Simulation summary

- B2NAs (space group P3m1), on the lattice of B2NP: DFT (PBEsol) density of states within about 0.2 eV of the Fermi level 0.085 states/eV per atom
- titanium diselenide (TiSe$_{2}$), 2D sheet: DFT-LDA density of states within about 0.2 eV of the Fermi level 0.316 states/eV per atom
- PbSiGe$_{2}$ (space group R3m, no. 160), lattice fixed to that of SnSiGe$_{2}$: r²SCAN+rVV10 density of states within about 0.2 eV of the Fermi level 0.107 states/eV per atom
- lithium arsenide (Li$_{3}$As) (space group Pm$\bar{3}$m, no. 221): SCAN density of states within about 0.2 eV of the Fermi level 0.449 states/eV per atom